DFT results

The reaction [C2H6N]* + Ru(EtCp)2 → EtCp* + [C2H6N]Ru(EtCp) (Ru(EtCp)2 = bis(ethylcyclopentadienyl)ruthenium) at a full inhibitor layer of (dimethylamino)trimethylsilane (bound by SiMe3(NMe2) → SiC3H9* + C2H6N*; 0.8 per nm²) on adsorbate-free amorphous HfO2 (1.19 nm² cell, gas at 10 Pa) was studied in transition-state theory on rev-vdW-DF2//r²SCAN+rVV10 (remark: not checked against measurements; an unconfirmed saddle; one patch of a glass that a learned potential made; with estimated vibrations), where its E_a(from adsorbed state, 250 °C) in the Arrhenius rate law equals 3.62 eV, its log10 of the rate constant from the adsorbed state in s⁻¹ at 250 °C equals -21.0 and its log10 of the reaction probability per impingement at T = 250 °C equals -31.4.